First-principles data

Q: What does LAK with a full core hole on r2SCAN geometries give for an O atom (of a hydroxyl; neighbours Zn at 1.94 Å (which has 4 O), In at 2.11 Å (5 O); H at 0.990 Å; 0.99 Å from the defect) at interstitial H (charge +1; as a hydroxyl; nearest metals Zn at 2.5 Å, In at 2.6 Å, Ga at 2.9 Å, Zn at 2.9 Å and Zn at 3.1 Å) in a-InGaZnO4 (cooling rate 3 K/ps) (1 eV smearing, energy calibration from the experimental ZnO peak position) (remark: such values missed their lab check; a learned potential made the glass; includes a lasting rearrangement of the glass)?
A: The O K-edge XANES onset energy at σ = 0.25 Mb is 532.94 eV, the center of gravity of the O K-edge absorption from 528 to 548 eV is 539.60 eV, the O K-edge NEXAFS peak position (1st of 3) is 536.6 eV, the energy of the 2nd of 3 peaks in the O K-edge XANES is 538.8 eV and the O K-edge absorption peak energy (3rd of 3 peaks) is 541.1 eV.

Task: estimate the r2SCAN on r2SCAN+rVV10 geometries result for a surface O atom (bonded to Si, and to Hf of the adsorbate; 0.4 Å below the adsorbate-free surface's top heavy atom) beside the adsorbed product of the step O-H* + Hf(OiPr)4 → O-Hf(OiPr)3* + iPrOH on α-cristobalite SiO2(101) with 4.9 single silanols per nm² (coverage 0.61 per nm²) (remark: the product may have lower forms).
Answer: Q_Bader of O (ground state) -1.46 e and QTAIM charge of O in the presence of the core hole, including the hole's charge -0.83 e

Q: What does r2SCAN on HSE06 geometries give for the point defect Cu(Hf) in monoclinic hafnium(IV) oxide (P21/c, No. 14) (charge -2, spin 1/2, about C1 symmetry, nucleus: Cu with 4 O at 1.91 to 2.11 Å, part of the defect and with the most spin)?
A: The spin density integrated over the atom's Voronoi cell is 0.672 electrons.